Computed values

1. Ca₂FeO₄ [Pbca, #61], element: Fe: PBEsol+U+V (U and V by linear response) maximum atomic moment m_max within PBEsol+U+V 3.36 Bohr magnetons
2. SrNiO₂ [Cmcm, #63], element: Ni: PBEsol+U+V (U and V by linear response) maximum atomic moment m_max within PBEsol+U+V 0.00 Bohr magnetons
3. Sr2MnInO5 [Ima2], element: Mn: PBEsol+U+V (U and V by linear response) maximum atomic moment m_max within PBEsol+U+V 3.22 Bohr magnetons
4. VOF₂ (vanadium oxydifluoride) [P4/nmm, #129], element: V: PBEsol+U+V (U and V by linear response) maximum atomic moment m_max within PBEsol+U+V 0.73 Bohr magnetons
5. BaCoF₄ [Cmc2₁, #36], element: Co: PBEsol+U+V (U and V by linear response) maximum atomic moment m_max within PBEsol+U+V 2.58 Bohr magnetons
6. MnFe2TcO6 [Pc], element: Tc: PBEsol+U+V (U and V by linear response) maximum atomic moment m_max within PBEsol+U+V 4.05 Bohr magnetons
7. NaCuNiF₆ [Pc, #7], element: Ni: PBEsol+U+V (U and V by linear response) maximum atomic moment m_max within PBEsol+U+V 1.69 Bohr magnetons
8. WBI2Cl4 [Pmma], element: W: PBEsol+U+V (U and V by linear response) maximum atomic moment m_max within PBEsol+U+V 1.79 Bohr magnetons
9. LiCaFeF₆ [P312, #149]: PBEsol+U+V (U and V by linear response) maximum atomic moment m_max within PBEsol+U+V 3.95 Bohr magnetons
10. CsNiO₂ [C2/m, #12], element: Ni: PBEsol+U+V (U and V by linear response) maximum atomic moment m_max within PBEsol+U+V 0.90 Bohr magnetons
11. Ba₃Cr₂O₈ (barium chromate(V)) [C2, #5], element: Cr: PBEsol+U+V (U and V by linear response) maximum atomic moment m_max within PBEsol+U+V 0.75 Bohr magnetons
12. Ba3Nb4O12 [P4/mmm], element: Nb: PBEsol+U+V (U and V by linear response) maximum atomic moment m_max within PBEsol+U+V 0.00 Bohr magnetons
13. Mg₃NiO₄ [Pm-3m, #221], element: Ni: PBEsol+U+V (U and V by linear response) maximum atomic moment m_max within PBEsol+U+V 1.65 Bohr magnetons
14. CrAsO4 [I41md], element: Cr: PBEsol+U+V (U and V by linear response) maximum atomic moment m_max within PBEsol+U+V 2.40 Bohr magnetons
15. MnB₂O₄ [C2/c, #15]: PBEsol+U+V (U and V by linear response) maximum atomic moment m_max within PBEsol+U+V 4.24 Bohr magnetons
16. Ag₃F₈ [P-1, #2], element: Ag: PBEsol+U+V (U and V by linear response) maximum atomic moment m_max within PBEsol+U+V 0.57 Bohr magnetons
17. V₃O₅ (trivanadium pentoxide) [Cc, #9], element: V: PBEsol+U+V (U and V by linear response) maximum atomic moment m_max within PBEsol+U+V 1.52 Bohr magnetons
18. Mn₂InO₄ [Imma, #74], element: Mn: PBEsol+U+V (U and V by linear response) maximum atomic moment m_max within PBEsol+U+V 4.00 Bohr magnetons
19. Cs₄NiO₅ [P-1, #2], element: Ni: PBEsol+U+V (U and V by linear response) maximum atomic moment m_max within PBEsol+U+V 0.93 Bohr magnetons
20. Rb₂AgFeCl₆ [I4/m, #87], element: Fe: PBEsol+U+V (U and V by linear response) maximum atomic moment m_max within PBEsol+U+V 3.94 Bohr magnetons
21. NaCrO₂ (sodium chromite) [I-4, #82], element: Cr: PBEsol+U+V (U and V by linear response) maximum atomic moment m_max within PBEsol+U+V 3.01 Bohr magnetons
22. Sr₂NbMoO₆ [P2₁/c, #14], element: Mo: PBEsol+U+V (U and V by linear response) maximum atomic moment m_max within PBEsol+U+V 1.56 Bohr magnetons
23. Rb₂NiMnCl₆ [P4/mmm, #123], element: Ni: PBEsol+U+V (U and V by linear response) maximum atomic moment m_max within PBEsol+U+V 4.45 Bohr magnetons
24. FeF₃ (iron(III) fluoride) [R32, #155], element: Fe: PBEsol+U+V (U and V by linear response) maximum atomic moment m_max within PBEsol+U+V 3.97 Bohr magnetons
25. LiNiVO₄ (lithium nickel vanadate) [Imma, #74], element: Ni: PBEsol+U+V (U and V by linear response) maximum atomic moment m_max within PBEsol+U+V 1.70 Bohr magnetons
26. layered LiFeO2 [R-3m], element: Fe: PBEsol+U+V (U and V by linear response) maximum atomic moment m_max within PBEsol+U+V 3.94 Bohr magnetons
27. VO(AsO4) [P4/n], element: V: PBEsol+U+V (U and V by linear response) maximum atomic moment m_max within PBEsol+U+V 0.00 Bohr magnetons
28. KCuGaF₆ [P-42₁m, #113], element: Cu: PBEsol+U+V (U and V by linear response) maximum atomic moment m_max within PBEsol+U+V 0.79 Bohr magnetons
29. LiMnPO₄ (lithium manganese phosphate) [Cmcm, #63], element: Mn: PBEsol+U+V (U and V by linear response) maximum atomic moment m_max within PBEsol+U+V 4.24 Bohr magnetons
30. La2NiO4 [Cmce], element: Ni: PBEsol+U+V (U and V by linear response) maximum atomic moment m_max within PBEsol+U+V 1.64 Bohr magnetons
31. FeVF₆ [P2₁/c, #14], element: V: PBEsol+U+V (U and V by linear response) maximum atomic moment m_max within PBEsol+U+V 4.01 Bohr magnetons
32. Ca₃Fe₂O₅Cl₂ [I4/mmm, #139], element: Fe: PBEsol+U+V (U and V by linear response) maximum atomic moment m_max within PBEsol+U+V 3.69 Bohr magnetons